crystal & space group & system & theory & energy of substitution [eV] \\
\hline
Pd5Au2Te & C2/m & Ag substituting for Pd (next to 8 Pd and 4 Te), 1 in 20 & GGA-PBEsol & 0.19 \\